First-principles data

- substitutional N on an O site near the amorphous HfO2/amorphous InGaZn4O7 interface, 0.8 Å into the amorphous InGaZn4O7 from interface 2, at a site bonded to 1 Hf + 1 In + 2 Zn: TASK (remark: one site in one model; a metastable level in HSE06; the glass itself may hold the carrier; the same calculation in HSE06 missed its lab check) transition level above valence band of amorphous InGaZn4O7 (0/-1) 0.83 eV